First-principles data

Task: estimate the HSE06+SOC result for copper on the magnesium site in MgAl2O4 spinel (Fd-3m, No. 227) (25% Cu substitution).
Answer: total spin magnetic moment of the cell 0.949 μ_B, max. atomic spin moment ms 0.768 μ_B and maximum absolute site-resolved orbital moment m_orb 0.391 μ_B

Task: estimate the rVV10 result for bismuth on the molybdenum site (site 4 of 4) in Mo2S3Te (Pmm2, No. 25) (1 of 8 replaced) (remark: doubtful).
Answer: total spin magnetic moment of the cell 0.426 μ_B and max. atomic spin moment ms 0.077 μ_B

Q: What does DSH give for Al substituting for Zn (next to 4 Te) in Zn3STe2 (C222) (1 in 12) (remark: doubtful)?
A: The total spin magnetic moment of the cell is 0.000 μ_B and the max. atomic spin moment ms is 0.000 μ_B.

Q: What does BLYP+D3 give for Rb substituting for Ba in BaZnP2O7 (P-1) (1 in 4)?
A: The total spin magnetic moment of the cell is 0.993 μ_B and the max. atomic spin moment ms is 0.091 μ_B.

Q: What does DFT (r2SCAN) give for a neutral vacant sulfur site (site 3 of 3) in Gd3FeAlS7 (gadolinium iron aluminum sulfide) (P63, No. 173) (24-atom supercell)?
A: The total spin magnetic moment of the cell is 48 μ_B and the max. atomic spin moment ms is 6.991 μ_B.

Q: What does DFT (LDA) give for a neutral vacant tellurium site (site 1 of 6) in Sc2Te3 (scandium telluride) (P-1, No. 2) (40-atom supercell) (remark: doubtful)?
A: The total spin magnetic moment of the cell is 0.000 μ_B.

Task: estimate the hybrid DFT (HSE06) result for a neutral boron interstitial defect in Fe8Zn intermetallic (I4/mmm, No. 139) (27-atom supercell) (remark: doubtful).
Answer: total spin magnetic moment of the cell 64.58 μ_B

Q: What does DFT-PBEsol give for calcium on the rubidium site in RbICl (P-1, No. 2) (1 of 10 replaced)?
A: The total spin magnetic moment of the cell is 1 μ_B and the max. atomic spin moment ms is 0.400 μ_B.

Q: What does DFT (r2SCAN) give for bismuth on the tin site in a sheet of Sn2GeS2Se4 (7.14% Bi substitution)?
A: The total spin magnetic moment of the cell is 1 μ_B and the max. atomic spin moment ms is 0.137 μ_B.

Task: estimate the BLYP result for ruthenium on the strontium site (17-fold site) in β-Sr2SiO4 (1 of 8 replaced) (remark: doubtful: the run may have ended in a false, metastable or unconverged electronic or spin state).
Answer: total spin magnetic moment of the cell 2 μ_B and max. atomic spin moment ms 1.662 μ_B

Q: What does DFT (LDA) give for manganese on the cadmium site in CdSiP2 (I-42d, No. 122) (1 of 10 replaced)?
A: The total spin magnetic moment of the cell is 5 μ_B and the max. atomic spin moment ms is 4.516 μ_B.

Q: What does SOGGA give for titanium on the indium site in beta-InSe (P63/mmc, No. 194) (1 of 16 replaced)?
A: The total spin magnetic moment of the cell is 0.995 μ_B and the max. atomic spin moment ms is 0.722 μ_B.

Task: estimate the hybrid DFT (HSE06) result for a neutral vacant cadmium site (site 1 of 2) in Mg3Cd3Zn2O8 (magnesium cadmium zinc oxide) (Amm2, No. 38) (32-atom supercell) (remark: doubtful).
Answer: total spin magnetic moment of the cell 2 μ_B

Task: estimate the DFT (r2SCAN) result for As substituting for S in HfS2 (I41/amd) (1 in 16) (remark: doubtful).
Answer: total spin magnetic moment of the cell 0.444 μ_B and max. atomic spin moment ms 0.145 μ_B

Task: estimate the TM result for vanadium on the hafnium site (site 1 of 2) in Pb3Hf2TiO9 (lead hafnium titanium oxide) (P3m1, No. 156) (1 of 4 replaced).
Answer: total spin magnetic moment of the cell 1 μ_B and max. atomic spin moment ms 0.918 μ_B

Q: What does r2SCAN+rVV10 give for rhodium on the titanium site in antiperovskite Ti3InN (1 of 24 replaced) (remark: doubtful: the moment doesn't fit the electron count, so bands are partly filled on this k-mesh)?
A: The total spin magnetic moment of the cell is 2.844 μ_B and the max. atomic spin moment ms is 0.503 μ_B.